First-principles data

AgCuCdSiS4 [I-4], Ag vacancy defect, at the defect's most favorable μ limit by r2SCAN with HSE06 band edges -> ΔHf (EF = E_VBM + Eg/2) 0.17 eV
ordered CdTe0.5Se0.5 [P-4m2], H interstitial defect, at the defect's most favorable μ limit by r2SCAN+rVV10 with HSE06 band edges -> ΔHf (EF = E_VBM + Eg/2) 1.44 eV
ordered Cd0.8Zn0.2S [R3m], Cr dopant on a Zn site, at the defect's most favorable μ limit by r2SCAN with HSE06 band edges (remark: further charges may be stable) -> ΔHf (EF = E_VBM + Eg/2) 0.63 eV
MgZnSn2As4 [I-4], As vacancy defect, at the defect's most favorable μ limit by r2SCAN+rVV10 with HSE06 band edges -> ΔHf (EF = E_VBM + Eg/2) 1.64 eV
Ti2Ni2GaSb [I-42d], As on Sb's site, in the growth that favours it most by r2SCAN with HSE06 band edges -> ΔHf (EF = E_VBM + Eg/2) 0.00 eV
Ca5P8 [C2/m], P vacancy defect, most favourable growth environment for this defect, position 4i, (x, y, z) = (0.45, 0, 0.34) by r2SCAN with HSE06 band edges -> ΔHf (EF = E_VBM + Eg/2) 1.01 eV
strontium lanthanum gallate [I4mm], Si dopant on a Ga site, at the defect's most favorable μ limit by r2SCAN with HSE06 band edges (remark: further charges may be stable) -> ΔHf (EF = E_VBM + Eg/2) 0.69 eV
BiSb3O9 [P21/m], N on O's site, site 4f at 0.27 0.54 0.47, in equilibrium with the phases into which the crystal would decompose by r2SCAN with HSE06 band edges -> ΔHf (EF = E_VBM + Eg/2) 4.15 eV